Formula  Case  Method  Remark  Segregation energy at the most stable site, relative to a substitutional site in bulk CuAl<sub>2</sub> (negative = favorable segregation) [eV]
Ag substituting for Al at the (211) twin boundary in θ-CuAl2  one solute atom per 0.74 nm²  RPBE  not checked against measurements  -0.34